First-principles data

DSH run on CO₂ (P4₂/mnm), at 2 GPa finished: extinction coefficient k at 589 nm = 0.000, extinction coefficient k at 193 nm = 0.000
hybrid DFT (HSE06) run on Ag₂Bi₂ZrO₄Se₂ (I4/mmm), +0.75% biaxial strain in the (001) plane (remark: doubtful) finished: extinction coefficient k at 589 nm = 0.192